HSE06 predicts that Si on C's site near the interface of SiO2 on the polar faces of 4H-SiC (5.8 Å into the 4H-SiC from interface 2, the C face, (000-1), of 4H-SiC against SiO2, at a site bonded to 4 Si) (remark: one site in one model) has a total spin magnetic moment (q = 0) of 0.00 μ_B, a shortest bond length of the Si atom, to Si, charge state 0 of 2.147 Å and an IAO charge on the silicon atom (q = 0) of -0.25 e.
transition-state theory on HSE06-D3(BJ)//r2SCAN+rVV10 with a CCSD(T) cluster correction predicts that the etch step (*O)3Si(CH3) + HF(g) + HF(g) → (*O)3SiF + CH4(g) + HF(g) (HF replacing CH3, with a second HF as the proton's relay) on a-SiO2 surface at a coverage of 4.1 Si-CH3 nm⁻² (scission of the 1.85 Å bond at the Si with starting bonds Si-O 1.62, 1.64, 1.67 Å and Si-C 1.85 Å, in-plane cell area 1.45 nm²) (remark: r2SCAN+rVV10 missed its lab check on barriers; may include the release of crowding strain; one patch of a glass that a learned potential made; one site of one small amorphous model) has a log10(k/s⁻¹) for barrier crossing from the adsorbed state at 25 °C of -31.7, a log10(k/s⁻¹) for barrier crossing from the adsorbed state at 250 °C of -13.4 and a log10(k/s⁻¹) for barrier crossing from the adsorbed state at 600 °C of -3.7.
RPBE//r2SCAN+rVV10 predicts that the reaction H* + H* → H2(g) (recombinative desorption) at neighbouring atoms of two dimers in one row (Si-H and Si-H) on H-covered Si(001)-2×1, strained by −3.0% in its plane (2.22 nm² cell) (remark: not checked against measurements) has a reaction energy to the separated products of 2.13 eV, a reaction energy, final state = products on the surface before desorption of 2.15 eV and a desorption energy of the gaseous product of -0.02 eV.
DLPNO-CCSD(T)/CBS//B3LYP-D4 plus ωB97M-V/SMD solvation predicts that the aqueous cleavage of the Si-Sb bond of SiH2(OH)-SbH2 (a cluster model of antimony-doped silicon) by HF (1 M etchant, 3 more waters treated explicitly, associative channel) (remark: this method missed its lab check; the change with temperature is unreliable) has a log10 of the per-bond transition state theory rate in s⁻¹ at 80 °C in 1 M etchant of 0.9.